We ran transition-state theory on HSE06-D3(BJ)//r2SCAN+rVV10 on (2,4-dimethylpentadienyl)(ethylcyclopentadienyl)ruthenium adsorbed on a full inhibitor layer of bis(dimethylamino)dimethylsilane (bound by SiMe2(NMe2)2 + H* → SiC4H12N* + C2H7N; 0.7 per nm²) on amorphous SiO<sub>2</sub> with a methylated surface, used as a model of SiOCH, having 2.8 Si-CH<sub>3</sub> and 1.4 OH per square nanometer (slab cell with a surface area of 1.45 nm²) (remark: not checked against measurements; one patch of a glass that a learned potential made; the slab may have a lower form; with estimated vibrations) and found that its activation energy for molecular desorption from the Arrhenius equation at 250 °C is 0.71 eV, its log10 of the rate coefficient for molecular desorption in s⁻¹ at 150 °C is 10.4, its log10 of the rate coefficient for molecular desorption in s⁻¹ at 250 °C is 12.0 and its log10 of the rate coefficient for molecular desorption in s⁻¹ at 350 °C is 13.1.

We ran PBEsol ΔSCF on r2SCAN+rVV10 geometries on a surface Al atom (bonded to 3 O, and to I of the adsorbate; 0.5 Å above the adsorbate-free surface's top heavy atom) beside reacted HfI4 (split into HfI3 (on Al and O) and I (on Al)) on clean (0001) face of Al<sub>2</sub>O<sub>3</sub> in the alpha phase (adsorption density 0.73 nm⁻²) (remark: its lab check passed, but had no case like this; its calibration, in a metal, may not carry over; other products may be lower) and found that its Al 2p3/2 binding energy (referenced to the vacuum level of the adsorbate-free surface, calibrated to one measured line) is 77.68 eV.